Calculated properties

formula, symmetry, functional, result
CoPtSe4, "C2/m, no. 12", r2SCAN+rVV10, absorption of a small sphere in water (400 to 700 nm) 14 μm²/μm³; absorption of a small sphere in water (700 to 1350 nm) 5.5 μm²/μm³
Nb2W, "Fmmm, no. 69", r2SCAN, resistivity times mean free path along worst axis 6.45 ×10⁻¹⁶ Ω m²
Mg2Pt2Ge, "C2/c, no. 15", r2SCAN, colour CIELAB (L*) 78; colour CIELAB (a*) 2; colour CIELAB (b*) 4; colour CIELAB (C*) 5
EuIrGa2, "Cmcm, no. 63", r2SCAN, formation energy -0.68 eV per atom
Ni8GaGe2, C2/m, r2SCAN, permittivity at 633 nm (ε1) -6.9; permittivity at 633 nm (ε2) 16
GeNb3S6, "P6322, no. 182", r2SCAN, nearest neighbours (Nb–S) 2.48 Å; nearest neighbours (Ge–S) 2.66 Å
Ba2Au4Sn3Ge, P-4m2, r2SCAN, colour CIELAB (L*) 78; colour CIELAB (a*) 2; colour CIELAB (b*) 6; colour CIELAB (C*) 6
YMg3Cu8, R3m, r2SCAN, reflectance (450 nm) 53 %; reflectance (550 nm) 69 %; reflectance (633 nm) 72 %; reflectance (650 nm) 73 %